DFT results

## hexagonal GeO2, H–F complex (H_i–F_O), charge +1, spin 1/2, about C1 symmetry, nucleus: Ge with 3 O at 1.76 to 1.94 Å, part of the defect and with the most spin
PBEsol on HSE06 geometries results
remark: this charge is never the stable one
⁷³Ge quadrupolar coupling constant: -59.5 MHz
Voronoi atomic spin population ρ: 0.416 electrons